{"compound": "freestanding HfO2 membrane with (001) faces and 3 cation layers, derived from the polar oIII polymorph (Pca2_1)", "system": "P ∥ c, 1×2 cell, 1 O²⁻ moved (P− face → P+ face) per 52 Å²", "method": "r²SCAN+rVV10", "remark": "not checked against measurements; it may have no barrier to the lower form; only metastable", "spacing between cation layers 1 and 2 (counted from the polarization's positive face) [Å]": 2.525, "spacing between cation layers 2 and 3 (counted from the polarization's positive face) [Å]": 2.484}
{"compound": "a free-standing (111) film of 2 cation layers cut from non-polar orthorhombic (Pbcn) ZrO2", "system": "indexed on a 5.0 × 5.6 × 5.2 Å cell, bare", "method": "r²SCAN+rVV10", "remark": "not checked against measurements; the Pbcn crystal isn't quite a minimum; it may have no barrier to the lower form; only metastable", "spacing between cation layers 1 and 2 (counted from the surface, mean of both faces) [Å]": 3.049}
{"compound": "isolated slab with 5 metal-atom layers built from bulk P42/nmc Hf0.5Zr0.5O2 in the (101) orientation", "system": "indexed on a 3.6 × 3.6 × 5.2 Å cell, Hf and Zr in alternate planes, with 1 × (3 O replaced by 2 N) on each face per 45 Å² cell", "method": "r²SCAN+rVV10", "remark": "not checked against measurements; it may have no barrier to the lower form; only metastable", "spacing between cation layers 1 and 2 (counted from the face with the higher vacuum level) [Å]": 2.934, "spacing between cation layers 2 and 3 (counted from the face with the higher vacuum level) [Å]": 2.999, "spacing between cation layers 3 and 4 (counted from the face with the higher vacuum level) [Å]": 2.979, "spacing between cation layers 4 and 5 (counted from the face with the higher vacuum level) [Å]": 2.917}